Simulation summary

marcasite-type NiSb₂(100) surface, d_slab = 13.1 Å by DFT (PBE) => mean distance to the nearest neighbour 2.514 Å, distance between the film's outermost nuclei 12.63 Å, shortest distance between two atoms 2.458 Å
MgO (space group Fm3̄m, #225), P dopant on an O site, 1 out of 16 by DFT (PBEsol) => substitution energy 9.64 eV
Si₂Sn(112̄0) surface (space group P3m1, #156), film thickness: 6.2 Å, termination: H by DFT (PBEsol) => theoretical smallest direct gap 1.383 eV
COSc₂ (space group R3̄m, #166), neutral C vacancy defect, 28-site supercell by DFT (r2SCAN) => density of states within about 0.4 eV of the Fermi level 0.182 states/eV per atom
Co₃GeIrSi₃ (space group R3, #146), neutral Ir vacancy defect, 32-atom simulation cell, with respect to the elemental phases by PET-MAD-S 1.6 (machine-learned potential) => defect formation energy 1.40 eV
AlFe₄GaO₈ (space group F4̄3m, #216) by DFT (PBE) => density of states within about 0.4 eV of the Fermi level 0.380 states/eV per atom, spin polarisation near the Fermi level -88.93 %, largest spin moment on one atom 3.976 μB
Al₂AsSb (space group P2, #3) by HSE06@PBE => theoretical widest gap near the Fermi level 1.709 eV, theoretical gap between filled and empty levels 1.709 eV
Fe2SeTe (space group P-6m2) by PW91 => density of states within about 0.2 eV of the Fermi level 0.992 states/eV per atom, spin polarisation near the Fermi level -39.22 %, largest spin moment on one atom 2.141 μB
alpha-Al₂O₃(0001) surface (space group R3̄c, #167), d_slab = 4.4 Å by DFT (PBE) => mean distance to the nearest neighbour 1.751 Å, distance between the film's outermost nuclei 2.785 Å, shortest distance between two atoms 1.713 Å
RhTe (space group P63/mmc), neutral Rh-on-Te antisite, 32-atom cell by DFT (PBEsol) => mean outward shift of the defect site's first shell of neighbours -0.064 Å, largest shift of a host atom 0.085 Å
CsCl-type CdSr(110) surface, d_slab = 11.2 Å by DFT (r2SCAN) => work function 2.84 eV
HfSi₄Ti (space group Amm2, #38), Ga dopant on a Si site (site 3 of 4), 5% Ga-doped by DFT (PBE) => density of states within about 0.4 eV of the Fermi level 0.250 states/eV per atom